Computed values

PET-MAD-S 1.6+D3(BJ) (machine-learned potential) run on C₃Ca₃Se (P6̄m2, no. 187), +2% (0001) biaxial strain finished: elastic strain energy = 7.511 meV atom⁻¹, ⟨σ∥⟩ (tension positive) = 3.156 GPa
PET-MAD-S 1.6 (machine-learned potential) run on Mg₃Se₂Te₃Zn₂ (R3m, no. 160), +1% (101̄0) biaxial strain finished: elastic strain energy = 1.411 meV atom⁻¹, ⟨σ∥⟩ (tension positive) = 0.767 GPa
HSE03 run on C₄HfMoSi₂ (P3m1, no. 156), -1% (0001) biaxial strain finished: elastic strain energy = 3.343 meV atom⁻¹, ⟨σ∥⟩ (tension positive) = -4.385 GPa
LDA run on CdTe, uniaxial strain ε = +4.5% along [110] finished: elastic strain energy = 8.530 meV atom⁻¹, stress along the uniaxial loading direction (positive for tension) = 1.796 GPa